## Sc₂Br₂Cl (C2/m), v_{Br}⁰ (3-fold site), periodic cell with 30 atoms
r2SCAN+D3(BJ) results
total spin magnetic moment of the cell: 1 μ_B
maximum spin magnetic moment on a single atom: 0.174 μ_B

## InAl2BN4 (P-42m), Ti substituting for In, 1 in 8
PBEsol results
remark: doubtful: the moment doesn't fit the electron count, so bands are partly filled on this k-mesh
total spin magnetic moment of the cell: 0.704 μ_B
maximum spin magnetic moment on a single atom: 0.029 μ_B